DFT results

SCAN gives ZrCu₂Si₂ (Fmmm) a density of states within about 0.4 eV of the Fermi level of 0.235 states/eV per atom.
DFT-r2SCAN predicts that Br substituting for Te (4-fold site) in ZrTiTe3 (P-1) (1 in 18) has a density of states within about 0.4 eV of the Fermi level of 0.711 states/eV per atom.
DFT-r2SCAN gives a Liᵢ (q = 0) center in In₂GaBP₄ (Pm) (32-atom simulation cell) a largest shift of a host atom of 0.859 Å.
DFT-PBEsol predicts that In substituting for Ga in WNi6Ga (P4/mmm) (1 in 4) has a density of states within about 0.4 eV of the Fermi level of 0.732 states/eV per atom.
DFT (LDA) predicts that a neutral Y vacancy in MgY3Sc3Se8 (R-3m) (30-atom cell, from the pure elements) (remark: doubtful: it includes the strain energy of another functional's geometry) has a formation energy of 2.4 eV.
DFT-HSE06 predicts that a Pt_Pd center in Y₃PdAg₂ (P4/mmm) (1-in-4 replacement) (remark: doubtful: it includes the strain energy of another functional's geometry) has a substitution energy of -0.8 eV.
DFT-HSE06 predicts that La5Ga4Al (P4/mmm) has a theoretical band gap of 0.0 eV.
optB88-vdW gives a P_Se center (site 2 of 2) in Ba₅SSe₄ (Immm) (1-in-20 replacement) (remark: doubtful: it includes the strain energy of another functional's geometry) a substitution energy of 3.3 eV.
DFT-r2SCAN predicts that the (010) surface of Zr2Ti3Ge4 (P21/c) (3.4 Å film) has a work function of 3.5 eV.
DFT-HSE06 predicts that a neutral Fe vacancy in Sr2FeO3 (Immm) (30-atom cell, from the pure elements) (remark: doubtful: it includes the strain energy of another functional's geometry) has a formation energy of 1.8 eV.
DFT-HSE06 predicts that the CrPt₅(0 1 0) surface (Cmmm) (17.5 Å slab) (remark: doubtful: it includes the strain energy of another functional's geometry) has a surface energy of 1.8 J/m².
DFT-PBEsol gives RbLiZnSe₂ (I-4m2) a bulk modulus of 29 GPa.
AM05 gives a (100)-oriented film of RuRh₃ (around 8 Å in thickness) a density of states within about 0.2 eV of the Fermi level of 1.701 states/eV per atom.
r2SCAN+rVV10 gives a two-dimensional crystal of SiTe (silicon monotelluride) (C2) (3-layer stack) an electron affinity of 3.7 eV.
DFT-HSE06 predicts that the Sr₂ZnPBi(0 1 0) surface (P2₁/m) (6.7 Å slab) has a surface energy of 0.7 J/m².
SevenNet-0 (machine-learned potential) predicts that Pt3Cu2 (P-3m1) (remark: without LO-TO splitting) has a highest zone-center phonon frequency of 239 cm⁻¹.
DFT-PBEsol predicts that CoPTe (P213) has a formation energy of -0.4 eV per atom.
DFT-PBEsol predicts that a Zn_Ni center (next to 2 Mn, 8 Ni and 2 Pt) in MnFePt₂Ni₁₂ (P4/mmm) (1-in-24 replacement) has a density of states within about 0.4 eV of the Fermi level of 1.266 states/eV per atom, a spin polarisation near the Fermi level of -37.51 %, a net spin moment of the cell of 26.91 μB and a largest spin moment on one atom of 3.232 μB.
DFT (LDA) gives the MgHfBi(1 0 0) surface (P4/nmm) (10.8 Å slab) a work function of 4.1 eV.
DFT-PBEsol gives a V_Ir (q = 0) center in UIrGa₅ (P4/mmm) (28-atom simulation cell) (remark: doubtful) a mean outward shift of the defect site's first shell of neighbours of -0.123 Å and a largest shift of a host atom of 0.123 Å.
DFT-HSE06 predicts that an Al_Sc (q = 0) center in Sc₂ZrAl₆ (P6/mmm) (54-atom simulation cell) has a density of states within about 0.4 eV of the Fermi level of 0.301 states/eV per atom.
rev-vdW-DF2 predicts that a Cu_Pd center (13-fold site) in Pd₃B (Pnma) (1-in-24 replacement) (remark: doubtful: it includes the strain energy of another functional's geometry) has a substitution energy of 0.4 eV.
DFT (LDA) gives the (110) surface of InBi (I4/m) (8.5 Å film) a work function of 4.4 eV.
DFT-r2SCAN gives the CuCd₂InS₄(1 0 0) surface (I-42m) (8.5 Å slab) a surface energy of 1.0 J/m².
r2SCAN+D3(BJ) predicts that the Mg₃TiRh₄(11-20) surface (R-3m) (4.3 Å slab) has a work function of 4.2 eV.
DFT-HSE06 gives a Hf_Sc center (next to 7 Cu, 6 Sc and 1 Zn) in Sc₆Cu₅Zn (Cmmm) (1-in-18 replacement) a substitution energy of 0.5 eV.
r2SCAN+SOC gives a neutral Rh interstitial in La2RhGe (Amm2) (24-atom cell, from the pure elements) (remark: doubtful: it includes the strain energy of another functional's geometry) a formation energy of 0.3 eV.
DFT-r2SCAN predicts that a Ga_Sb (q = 0) center (site 3 of 5) in In₃GaAlSb₅ (Imm2) (30-atom cell, chemical potentials of the pure elements) has a formation energy of 1.5 eV.
r2SCAN+D3(BJ)-ATM predicts that a V_La (q = 0) center in CsLa₂CuSe₄ (Cmcm) (32-atom simulation cell) has a net spin moment of the cell of 3 μB and a largest spin moment on one atom of 0.286 μB.
DFT-r2SCAN gives the (11-20) surface of InAlSb2 (R3m) (9.0 Å film) an ionization potential of 5.0 eV.
DFT-r2SCAN predicts that CaNd₂Ni₄Ga₂ (C2/m) (remark: doubtful: it includes the strain energy of another functional's geometry) has a formation energy of -0.5 eV per atom.
PET-OMAD-S (machine-learned potential) gives La₄Cs₄Se₃STe₄ (R3m) a bulk modulus of 28 GPa.